compound; space group; case; method; remark; result
TaN(001)–amorphous HfO2–TaN(001) junction with O added at an areal density of 4.8 nm⁻²; -; "Hf atom (bonded to 6 O at 1.98 to 2.28 Å; bonded to the added O; 3.0 Å into the amorphous HfO2 from the electrode's outer plane) at interstitial O (1.9 Å into the amorphous HfO2 from the electrode's outer plane) in a stack"; r2SCAN; "one small model of the interface; the stack has a lower, rebuilt form; includes a wider rearrangement of the stack"; "Bader charge of Hf (ground state) 2.68 e; gain of electrons on the atom with a core hole (in the bands within about 1 eV of the Fermi level) 0.48"
excess Hf atom in non-crystalline Si3N4; -; charge 0, mean over cells' lowest sites; r2SCAN; "a learned potential made the glass; the guest binds to a flaw of the glass in some cells"; "Bader charge of Hf 2.30 e; net spin moment 0.0 μB"
Ti2AlC; P6_3/mmc; Hf-on-Al substitution; r2SCAN; -; "Bader charge of Hf -0.01 e; magnetic moment of Hf 0.29 μB; relaxation volume 3.7 Å³; shortest Hf-Ti distance 2.92 Å; shortest Hf-Al distance 3.06 Å"
m-ZrO2; -; pair made of the O self-interstitial and a Hf-on-Zr substitution, charge +2, atom: Hf with 7 O at 2.03 to 2.27 Å, part of the defect; r2SCAN; -; Bader charge of Hf (ground state) 2.65 e
rhombohedral LaAlO3; R-3c; Hf on Al's site next to a vacancy of La, charge -2, atom: Hf with 6 O at 1.97 to 2.07 Å, part of the defect; r2SCAN; -; Bader charge of Hf (ground state) 2.53 e
bare monoclinic HfO2(001); -; "surface Hf atom (bonded to 6 O and H; 1.2 Å below the adsorbate-free surface's top heavy atom) beside intact adsorbed Si2H6, coverage 0.95 per nm²"; r2SCAN on r2SCAN+rVV10 geometries; "the surface is metastable, as it has a lower form; at best metastable, as a reacted form is lower; a bond of the surface opens"; "Bader charge of Hf (ground state) 2.59 e; Bader charge of Hf (with the core hole, counting its charge) 2.72 e"
1 ML H(fcc)/Ru(0001); -; "Hf atom (in a molecule with no bond to the surface; bonded to 4 I) of intact adsorbed HfI4, coverage 0.99 per nm²"; r2SCAN on r2SCAN+rVV10 geometries; a charge-transfer final state, so the main line may lie higher; "Bader charge of Hf (with the core hole, counting its charge) 1.55 e; adsorbate's gain of Bader electrons with the core hole (which overstates the charge transfer) 0.85"
VN; P-6m2; Hf on V's site; r2SCAN; -; "Bader charge of Hf 1.96 e; magnetic moment of Hf 0 μB; relaxation volume 7.5 Å³; shortest Hf-N distance 2.13 Å; shortest Hf-V distance 2.68 Å"
NbAl3; I4/mmm; Hf-on-Al substitution, the lowest of the inequivalent sites; r2SCAN; -; "Bader charge of Hf 0.84 e; magnetic moment of Hf 0 μB; relaxation volume 8.5 Å³; shortest Hf-Nb distance 2.81 Å; shortest Hf-Al distance 2.90 Å"